Simulation summary

r2SCAN+rVV10 predicts that the reaction Al(CH3)3(g) + NH2* → NH(Al(CH3)2)* + CH4(g) (exchange with a surface group; the two bonds swap partners) at a surface Al atom on AlN(0001) with H background coverage around the reaction site (0.75 ML H coverage, H on an adjacent Al, 1.00 nm² surface cell) (remark: not checked against measurements; the surface rearranged as it relaxed) has a reaction energy (from the separated reactants to the separated products) of -1.70 eV.